Crystal & Case & Functional & Remark & Transition level above valence band of Si (0/-1) [eV] \\
\hline
SiO2 on Si(001) under 1.5% biaxial compression & Si dangling bond (backed by three Si, a centre of the Pb family) near the interface, Si side of interface 1, d = 0.9 Å & DFT (r2SCAN) & one site in one model; the same calculation in HSE06 failed its lab check & 0.46 \\